compound	space group	system	theory	result
ZrScB4	P6/mmm	-	HSE06 hybrid DFT	calculated band gap 0.00 eV
RbCdCl2Br	P4/mmm	uniaxially strained by -1% along [001]	HSE06 hybrid DFT	calculated smallest direct gap 3.263 eV; hole mass (harmonic mean over directions) 0.532 m_e; energy relative to the unstrained cell 0.280 meV/atom; uniaxial stress, positive in tension -0.480 GPa